Computed values

- AgO$_{6}$TlV$_{2}$ (space group C2/c): r2SCAN largest spin moment on one atom 0.000 μB